Computed values

Task: estimate the r2SCAN+rVV10 result for wurtzite GaN containing 50 at.% scandium relative to total cations ((0001) film, -2% biaxial strain, one Ga24Sc24N48 SQS).
Answer: mean basal-plane Born effective charge of Ga (⊥ c) 2.74 e, mean BEC of Ga along c 2.84 e, mean basal-plane Born effective charge of Sc (⊥ c) 3.07 e, mean BEC of Sc along c 3.24 e, mean basal-plane Born effective charge of N (⊥ c) -2.90 e and mean BEC of N along c -3.04 e

Task: estimate the r2SCAN+rVV10 result for wurtzite GaN with Y on 8.33% of the cation sites ((0001) film at +1% biaxial strain, one quasi-random Ga44Y4N48 cell).
Answer: mean basal-plane Born effective charge of Ga (⊥ c) 2.67 e, mean BEC of Ga along c 2.78 e, mean basal-plane Born effective charge of Y (⊥ c) 3.19 e, mean BEC of Y along c 3.52 e, mean basal-plane Born effective charge of N (⊥ c) -2.71 e and mean BEC of N along c -2.84 e

Q: What does r2SCAN+rVV10 give for w-GaN with 25% Sc on the cation sublattice, ordered as complete columns parallel to c (variable-cell relaxation to zero stress, Ga36Sc12N48 supercell)?
A: The mean basal-plane Born effective charge of Ga (⊥ c) is 2.69 e, the mean BEC of Ga along c is 2.76 e, the mean basal-plane Born effective charge of Sc (⊥ c) is 3.06 e, the mean BEC of Sc along c is 3.30 e, the mean basal-plane Born effective charge of N (⊥ c) is -2.78 e and the mean BEC of N along c is -2.89 e.

Task: estimate the r2SCAN+rVV10 result for wurtzite GaN containing 50 at.% yttrium relative to total cations (stress-free, Ga24Y24N48 SQS supercell, one configuration).
Answer: mean basal-plane Born effective charge of Ga (⊥ c) 2.72 e, mean BEC of Ga along c 2.78 e, mean basal-plane Born effective charge of Y (⊥ c) 3.17 e, mean BEC of Y along c 3.49 e, mean basal-plane Born effective charge of N (⊥ c) -2.94 e and mean BEC of N along c -3.14 e

Task: estimate the r2SCAN+rVV10 result for tetragonal P42/nmc ZrO2 co-doped with Ga on 6.25% of cation sites and F on 3.12% of anion sites (stress-free, Zr30Ga2O62F2 SQS supercell, one configuration).
Answer: mean Z* of Ga 3.38 e, mean Z* of Zr 5.36 e, mean Z* of O -2.65 e and mean Z* of F -1.63 e

Q: What does r2SCAN+rVV10 give for wurtzite GaN containing 8.33 at.% lutetium relative to total cations ((0001) film, +1% biaxial strain, one Ga44Lu4N48 SQS)?
A: The mean basal-plane Born effective charge of Ga (⊥ c) is 2.67 e, the mean BEC of Ga along c is 2.78 e, the mean basal-plane Born effective charge of Lu (⊥ c) is 2.80 e, the mean BEC of Lu along c is 3.22 e, the mean basal-plane Born effective charge of N (⊥ c) is -2.68 e and the mean BEC of N along c is -2.82 e.

Q: What does r2SCAN+rVV10 give for wurtzite GaN containing 2.08 at.% boron relative to total cations (stress-free, Ga47BN48 SQS supercell, one configuration)?
A: The mean basal-plane Born effective charge of Ga (⊥ c) is 2.63 e, the mean BEC of Ga along c is 2.76 e, the mean basal-plane Born effective charge of B (⊥ c) is 2.40 e, the mean BEC of B along c is 2.43 e, the mean basal-plane Born effective charge of N (⊥ c) is -2.63 e and the mean BEC of N along c is -2.76 e.

Task: estimate the r2SCAN+rVV10 result for wz-GaN:Mg,Hf with 8.33% Mg and 8.33% Hf as percentages of all cation sites ((0001) film, +2% biaxial strain, one Ga40Mg4Hf4N48 SQS).
Answer: mean basal-plane Born effective charge of Ga (⊥ c) 2.69 e, mean BEC of Ga along c 2.80 e, mean basal-plane Born effective charge of Mg (⊥ c) 1.88 e, mean BEC of Mg along c 2.11 e, mean basal-plane Born effective charge of Hf (⊥ c) 3.47 e and mean BEC of Hf along c 4.19 e

Task: estimate the r2SCAN+rVV10 result for wz-GaN:Sr,Sn with 12.5% Sr and 12.5% Sn as percentages of all cation sites (stress-free, Ga36Sr6Sn6N48 SQS supercell, one configuration) (remark: the gap is narrow, which makes responses unsure).
Answer: mean basal-plane Born effective charge of Ga (⊥ c) 2.71 e, mean BEC of Ga along c 2.79 e, mean basal-plane Born effective charge of Sn (⊥ c) 3.27 e, mean BEC of Sn along c 3.41 e, mean basal-plane Born effective charge of Sr (⊥ c) 2.26 e and mean BEC of Sr along c 2.27 e

Q: What does r2SCAN+rVV10 give for wz-GaN:Sr,Zr with 25% Sr and 25% Zr as percentages of all cation sites (stress-free, Ga24Sr12Zr12N48 SQS supercell, one configuration)?
A: The mean basal-plane Born effective charge of Ga (⊥ c) is 2.78 e, the mean BEC of Ga along c is 2.86 e, the mean basal-plane Born effective charge of Sr (⊥ c) is 2.37 e, the mean BEC of Sr along c is 2.41 e, the mean basal-plane Born effective charge of Zr (⊥ c) is 3.86 e and the mean BEC of Zr along c is 3.96 e.

Q: What does r2SCAN+rVV10 give for charge-compensated Ga-doped tetragonal Hf0.5Zr0.5O2 (P42/nmc) with Ga on 6.25% of cation sites and vacancies on 1.56% of O sites (Hf15Zr15Ga2O63 SQS supercell, one configuration, matched to the polar phase's (111) plane at +2% biaxial strain, own lowest-energy orientation) (remark: the tetragonal cell is distorted, and is tetragonal only on average)?
A: The mean Z* of Ga is 3.28 e, the mean Z* of Hf is 5.18 e, the mean Z* of Zr is 5.33 e and the mean Z* of O is -2.61 e.

Task: estimate the r2SCAN+rVV10 result for wurtzite GaN with B on 8.33% of the cation sites ((0001) film at -1% biaxial strain, one quasi-random Ga44B4N48 cell).
Answer: mean basal-plane Born effective charge of Ga (⊥ c) 2.61 e, mean BEC of Ga along c 2.75 e, mean basal-plane Born effective charge of B (⊥ c) 2.35 e, mean BEC of B along c 2.46 e, mean basal-plane Born effective charge of N (⊥ c) -2.59 e and mean BEC of N along c -2.73 e

Task: estimate the r2SCAN+rVV10 result for wurtzite Ga0.75Sc0.25N containing 2.08 at.% lutetium relative to total cations (stress-free, Ga35Sc12LuN48 SQS supercell, one configuration).
Answer: mean basal-plane Born effective charge of Ga (⊥ c) 2.70 e, mean BEC of Ga along c 2.79 e, mean basal-plane Born effective charge of Sc (⊥ c) 3.02 e, mean BEC of Sc along c 3.31 e, mean basal-plane Born effective charge of Lu (⊥ c) 2.84 e and mean BEC of Lu along c 3.10 e

Task: estimate the r2SCAN+rVV10 result for wz-GaN:Zn,Si with 16.7% Zn and 16.7% Si as percentages of all cation sites ((0001) film, +2% biaxial strain, one Ga32Zn8Si8N48 SQS).
Answer: mean basal-plane Born effective charge of Ga (⊥ c) 2.69 e, mean BEC of Ga along c 2.81 e, mean basal-plane Born effective charge of Zn (⊥ c) 1.94 e, mean BEC of Zn along c 2.03 e, mean basal-plane Born effective charge of Si (⊥ c) 3.18 e and mean BEC of Si along c 3.24 e

Task: estimate the r2SCAN+rVV10 result for wurtzite GaN with Zn on 16.7% of the cation sites and Zr on 16.7% of the cation sites ((0001) film at 0% biaxial strain, one quasi-random Ga32Zn8Zr8N48 cell).
Answer: mean basal-plane Born effective charge of Ga (⊥ c) 2.72 e, mean BEC of Ga along c 2.83 e, mean basal-plane Born effective charge of Zn (⊥ c) 1.92 e, mean BEC of Zn along c 2.04 e, mean basal-plane Born effective charge of Zr (⊥ c) 3.92 e and mean BEC of Zr along c 4.38 e

Q: What does r2SCAN+rVV10 give for wurtzite GaN containing 8.33 at.% antimony relative to total cations (stress-free, Ga44Sb4N48 SQS supercell, one configuration)?
A: The mean basal-plane Born effective charge of Ga (⊥ c) is 2.71 e, the mean BEC of Ga along c is 2.84 e, the mean basal-plane Born effective charge of Sb (⊥ c) is 2.74 e, the mean BEC of Sb along c is 3.20 e, the mean basal-plane Born effective charge of N (⊥ c) is -2.72 e and the mean BEC of N along c is -2.87 e.

Q: What does r2SCAN+rVV10 give for charge-compensated Ga-doped tetragonal HfO2 (P42/nmc) with Ga on 18.8% of cation sites and vacancies on 4.69% of O sites (stress-free, Hf26Ga6O61 SQS supercell, one configuration) (remark: the tetragonal cell is distorted, and is tetragonal only on average)?
A: The mean Z* of Ga is 3.32 e, the mean Z* of Hf is 5.08 e and the mean Z* of O is -2.49 e.

Q: What does r2SCAN+rVV10 give for wurtzite GaN with In on 8.33% of the cation sites ((0001) film at -3% biaxial strain, one quasi-random Ga44In4N48 cell)?
A: The mean basal-plane Born effective charge of Ga (⊥ c) is 2.60 e, the mean BEC of Ga along c is 2.78 e, the mean basal-plane Born effective charge of In (⊥ c) is 2.72 e, the mean BEC of In along c is 2.86 e, the mean basal-plane Born effective charge of N (⊥ c) is -2.61 e and the mean BEC of N along c is -2.79 e.

Q: What does r2SCAN+rVV10 give for wurtzite GaN with Sc on 8.33% of the cation sites ((0001) film at +1% biaxial strain, one quasi-random Ga44Sc4N48 cell)?
A: The mean basal-plane Born effective charge of Ga (⊥ c) is 2.67 e, the mean BEC of Ga along c is 2.78 e, the mean basal-plane Born effective charge of Sc (⊥ c) is 2.96 e, the mean BEC of Sc along c is 3.30 e, the mean basal-plane Born effective charge of N (⊥ c) is -2.69 e and the mean BEC of N along c is -2.82 e.

Q: What does r2SCAN+rVV10 give for wurtzite GaN with Zn on 8.33% of the cation sites and Sn on 8.33% of the cation sites (stress-free, one quasi-random Ga40Zn4Sn4N48 cell)?
A: The mean basal-plane Born effective charge of Ga (⊥ c) is 2.66 e, the mean BEC of Ga along c is 2.79 e, the mean basal-plane Born effective charge of Zn (⊥ c) is 1.92 e, the mean BEC of Zn along c is 2.07 e, the mean basal-plane Born effective charge of Sn (⊥ c) is 3.27 e and the mean BEC of Sn along c is 3.48 e.

Q: What does r2SCAN+rVV10 give for wurtzite GaN with Zn on 16.7% of the cation sites and Ti on 16.7% of the cation sites ((0001) film at +2% biaxial strain, one quasi-random Ga32Zn8Ti8N48 cell)?
A: The mean basal-plane Born effective charge of Ga (⊥ c) is 2.77 e, the mean BEC of Ga along c is 2.89 e, the mean basal-plane Born effective charge of Zn (⊥ c) is 1.98 e, the mean BEC of Zn along c is 2.10 e, the mean basal-plane Born effective charge of Ti (⊥ c) is 3.55 e and the mean BEC of Ti along c is 4.03 e.

Task: estimate the r2SCAN+rVV10 result for wurtzite GaN containing 16.7 at.% neodymium relative to total cations (stress-free, Ga40Nd8N48 SQS supercell, one configuration).
Answer: mean basal-plane Born effective charge of Ga (⊥ c) 2.70 e, mean BEC of Ga along c 2.79 e, mean basal-plane Born effective charge of Nd (⊥ c) 3.48 e, mean BEC of Nd along c 3.72 e, mean basal-plane Born effective charge of N (⊥ c) -2.83 e and mean BEC of N along c -2.95 e

Q: What does r2SCAN+rVV10 give for Ga-doped monoclinic ZrO2 (P21/c) with Ga on 6.25% of cation sites and charge-compensating vacancies on 1.56% of O sites (stress-free, Zr30Ga2O63 SQS supercell, one configuration)?
A: The mean Z* of Ga is 3.50 e, the mean Z* of Zr is 5.26 e and the mean Z* of O is -2.62 e.

Task: estimate the r2SCAN+rVV10 result for wz-GaN:Ca,Hf with 8.33% Ca and 8.33% Hf as percentages of all cation sites (stress-free, Ga40Ca4Hf4N48 SQS supercell, one configuration).
Answer: mean basal-plane Born effective charge of Ga (⊥ c) 2.67 e, mean BEC of Ga along c 2.79 e, mean basal-plane Born effective charge of Ca (⊥ c) 2.18 e, mean BEC of Ca along c 2.38 e, mean basal-plane Born effective charge of Hf (⊥ c) 3.54 e and mean BEC of Hf along c 4.16 e

Task: estimate the r2SCAN+rVV10 result for wurtzite GaN with Y on 16.7% of the cation sites (stress-free, one quasi-random Ga40Y8N48 cell).
Answer: mean basal-plane Born effective charge of Ga (⊥ c) 2.67 e, mean BEC of Ga along c 2.77 e, mean basal-plane Born effective charge of Y (⊥ c) 3.22 e, mean BEC of Y along c 3.49 e, mean basal-plane Born effective charge of N (⊥ c) -2.76 e and mean BEC of N along c -2.89 e

Task: estimate the r2SCAN+rVV10 result for ZrO2 with the monoclinic P21/c structure and dual cation substitution by Ga (6.25%) and Nb (6.25%) (stress-free, Zr28Ga2Nb2O64 SQS supercell, one configuration).
Answer: mean Z* of Ga 3.69 e, mean Z* of Zr 5.31 e, mean Z* of Nb 6.33 e and mean Z* of O -2.64 e

Task: estimate the r2SCAN+rVV10 result for wurtzite GaN with La on 8.33% of the cation sites ((0001) film at 0% biaxial strain, one quasi-random Ga44La4N48 cell).
Answer: mean basal-plane Born effective charge of Ga (⊥ c) 2.67 e, mean BEC of Ga along c 2.79 e, mean basal-plane Born effective charge of La (⊥ c) 3.90 e, mean BEC of La along c 4.03 e, mean basal-plane Born effective charge of N (⊥ c) -2.77 e and mean BEC of N along c -2.89 e

Task: estimate the r2SCAN+rVV10 result for wurtzite GaN with Zn on 4.17% of the cation sites and Zr on 4.17% of the cation sites (stress-free, one quasi-random Ga44Zn2Zr2N48 cell).
Answer: mean basal-plane Born effective charge of Ga (⊥ c) 2.66 e, mean BEC of Ga along c 2.79 e, mean basal-plane Born effective charge of Zn (⊥ c) 1.90 e, mean BEC of Zn along c 1.99 e, mean basal-plane Born effective charge of Zr (⊥ c) 3.70 e and mean BEC of Zr along c 4.27 e

Q: What does r2SCAN+rVV10 give for wz-GaN:Be,Sn with 12.5% Be and 12.5% Sn as percentages of all cation sites (stress-free, Ga36Be6Sn6N48 SQS supercell, one configuration)?
A: The mean basal-plane Born effective charge of Ga (⊥ c) is 2.64 e, the mean BEC of Ga along c is 2.78 e, the mean basal-plane Born effective charge of Sn (⊥ c) is 3.26 e, the mean BEC of Sn along c is 3.56 e, the mean basal-plane Born effective charge of Be (⊥ c) is 1.86 e and the mean BEC of Be along c is 1.95 e.

Task: estimate the r2SCAN+rVV10 result for wurtzite GaN with Gd on 16.7% of the cation sites (stress-free, one quasi-random Ga40Gd8N48 cell).
Answer: mean basal-plane Born effective charge of Ga (⊥ c) 2.68 e, mean BEC of Ga along c 2.78 e, mean basal-plane Born effective charge of Gd (⊥ c) 3.21 e, mean BEC of Gd along c 3.50 e, mean basal-plane Born effective charge of N (⊥ c) -2.77 e and mean BEC of N along c -2.90 e

Q: What does r2SCAN+rVV10 give for wurtzite GaN with Zn on 12.5% of the cation sites and Ti on 12.5% of the cation sites (stress-free, one quasi-random Ga36Zn6Ti6N48 cell)?
A: The mean basal-plane Born effective charge of Ga (⊥ c) is 2.72 e, the mean BEC of Ga along c is 2.84 e, the mean basal-plane Born effective charge of Ti (⊥ c) is 3.52 e, the mean BEC of Ti along c is 3.94 e, the mean basal-plane Born effective charge of Zn (⊥ c) is 1.91 e and the mean BEC of Zn along c is 2.11 e.

Task: estimate the r2SCAN+rVV10 result for wurtzite GaN doped with Be on 6.25% of cation sites and charge-compensated by vacancies on 2.08% of the N sites (stress-free, Ga45Be3N47 SQS supercell, one configuration).
Answer: mean basal-plane Born effective charge of Ga (⊥ c) 2.58 e, mean BEC of Ga along c 2.76 e, mean basal-plane Born effective charge of Be (⊥ c) 1.92 e, mean BEC of Be along c 1.45 e, mean basal-plane Born effective charge of N (⊥ c) -2.59 e and mean BEC of N along c -2.73 e